Simulation summary

| compound | case | theory | remark | domain wall width w_shear (FK model) [nm] |
|---|---|---|---|---|
| parallel bilayer GaSe-type AlSe, AbbA BccB to AbbA CaaC sliding pathway | bottom-up stacking notation, uppercase anions | DFT-LDA | the same calculation in r2SCAN+rVV10 missed its lab check | 4.48 |
| bilayer of MoSSe (Se-Mo-S from the bottom) on MoSSe (S-Mo-Se from the bottom) sliding from AbA BcB to AbA CaC stacking | with -4% biaxial strain applied, stacking notation starts at the bottom, capitals mark anions | optB86b-vdW | the same calculation in r2SCAN+rVV10 missed its lab check; sensitive to the choice of valence shells | 4.89 |